Simulation summary

According to ωB97M-V/C-PCM//B3LYP-D4, ethylenediamine-assisted hydrolysis of the Si–O bond in Si(OSiH3)2(OH)-OSiH3 (SiO2 cluster model) in aqueous solution (1 M etchant, 3 more waters treated explicitly, associative channel, distinct from the lowest-lying path found) (remark: this method missed its lab check) has a Gibbs free energy barrier at 25 °C (largest rise from the reactants or any preceding minimum) of 56.0 kJ mol⁻¹.
According to r2SCAN+rVV10, one Rh atom on substrate-free monolayer 1H-MoS2 with one vacant Mo site (adsorbed state, relaxed) (remark: this method missed its lab check) has an out-of-plane distance from the centre plane of the sheet of 2.35 Å.
At the rev-vdW-DF2 level, Si-terminated IrSi(011) bearing a CN adlayer (axes b < a < c) (surface cell area 1.57 nm²) (remark: not checked against measurements) shows a Ē_f per adsorbate (θ = 0.6 nm⁻², zero of energy: CH4(g), NH3(g), H2(g)) of 2.37 eV, a Ē_f per adsorbate (θ = 2.5 nm⁻², zero of energy: CH4(g), NH3(g), H2(g)) of 2.34 eV, a Ē_f per adsorbate (θ = 5.1 nm⁻², zero of energy: CH4(g), NH3(g), H2(g)) of 2.41 eV and a Ē_f per adsorbate (θ = 10.2 nm⁻², zero of energy: CH4(g), NH3(g), H2(g)) of 2.74 eV.
According to B2GP-PLYP-D3(BJ)//ωB97X-D3(BJ), the gas-phase dissociative ionization e⁻ + BaMe2 → BaMe⁺ + CH3 + 2 e⁻ (remark: not checked against measurements) has a thermochemical threshold E_th(0 K) of 6.58 eV.